Calculations on the aluminum chromium sulfide Al3CrS6 in R3 (T = 600 K) with r²SCAN yield a lattice thermal conductivity (a) of 3.9 W/(m K), a lattice thermal conductivity (b) of 3.9 W/(m K) and a lattice thermal conductivity (c) of 2.7 W/(m K).
Calculations on the barium silver sulfide Ba3Ag2S4 in C2/m with r2SCAN+rVV10 yield a formation energy of -1.7 eV per atom.
With r²SCAN, we obtain for LiMgPO4 in Pnma (at 300 K) a lattice thermal conductivity (a) of 4.3 W/(m K), a lattice thermal conductivity (b) of 6.3 W/(m K) and a lattice thermal conductivity (c) of 5.7 W/(m K). In the lab, it shows a thermal conductivity of 7.1 W/(m K) (ceramic, tape sintered at 950 C) and a thermal conductivity of 7.1 W/(m K) (ceramic, sintered at 950 °C).
With HSE, we obtain for Fe4O3F5 in Cmcm an electronic permittivity of 4.20, a refractive index of 2.05, a birefringence of 0.513, a reflectance below the gap of 0.118 and an electronic polarisability of 16.6 Å³ per formula unit.
Calculations on zinc selenite in Pnma with r²SCAN yield a rms displacement at 298 K (O, a) of 0.091 Å, a rms displacement at 298 K (O, b) of 0.086 Å and a rms displacement at 298 K (O, c) of 0.086 Å.
With r²SCAN, we obtain for the aluminum vanadium molybdenum oxide AlVMoO7 in Pnma (T = 600 K) a frequency below which heat is carried in 100 nm grains (50%) of 96 cm-1 and a frequency below which heat is carried in 100 nm grains (90%) of 618 cm-1.
Calculations on Cd5OS4 in I-4m2 with r²SCAN yield an energy above hull of 48 meV/atom, a cohesive energy of 2.85 eV/atom and a density of 5.07 g/cm³.
With r2SCAN+U, we obtain for the iron palladium fluoride FePd2F8 in C2/m (remark: has imaginary modes) a most imaginary phonon frequency of -165 cm-1.
Calculations on BaGe7P12 in R-3 (T = 600 K) with r²SCAN yield a lattice thermal conductivity of 1.8 W/(m K), an isotopically pure lattice thermal conductivity of 1.8 W/(m K), a lattice thermal conductivity in 100 nm grains of 1.4 W/(m K), a lattice thermal diffusivity of 1.0 mm²/s, an isochoric heat capacity of 1.83 MJ/(m³ K) and a heat capacity weighted anharmonic linewidth percent of frequency of 2.3.
Calculations on magnesium gallium sulfide in I-4 with r²SCAN yield a strongest Raman line of 213 cm-1, a strongest Raman line percent of area of 59, a strongest Raman line efficiency of 780 ×10⁻⁹ per cm per sr, a total Raman efficiency of 1300 ×10⁻⁹ per cm per sr and a mean electronic permittivity of 4.83.
Calculations on BaB2Se4 in Cc with r2SCAN+rVV10 and r2SCAN yield an elastic constant (C46) of -3.4 GPa.
Calculations on spinel Cr2ZnSe4 (T = 300 K) with r²SCAN yield a lattice thermal conductivity of 13 W/(m K), an isotopically pure lattice thermal conductivity of 13 W/(m K), a lattice thermal conductivity in 100 nm grains of 5.7 W/(m K), a lattice thermal diffusivity of 6.9 mm²/s, an isochoric heat capacity of 1.85 MJ/(m³ K) and a heat capacity weighted anharmonic linewidth percent of frequency of 0.68. In experiments on it, the thermal conductivity is 3.1 W/(m K) (spinel, polycrystal, 298 K, hot-pressed, over 90% dense, comparison method).